InGaZnO$_{4}$ (amorphous, low density, 5.53 g/cm³), O atom (bonded to 1 In and 2 Ga at 1.81 to 2.14 Å), quenched sample no. 1, free of defects by LAK on r²SCAN geometries (remark: such values missed their lab check; a learned potential made the glass) => quadrupole coupling C_Q of ¹⁷O 4.21 MHz